When the neutral Ag vacancy (V_Ag) in tetragonal Ag1 Ba1 Mg2 Si1 (I4mm) (pure-element reservoirs, 25-atom supercell) is calculated with MACE-MPA-0 (machine-learned potential), the formation enthalpy is 1.08 eV.

When a neutral As-on-Sb antisite (next to 4 Al) in InAl3AsSb3 (Pm) (32-atom cell, from the pure elements) is calculated with PET-OMat-S (machine-learned potential), the formation enthalpy is -0.35 eV.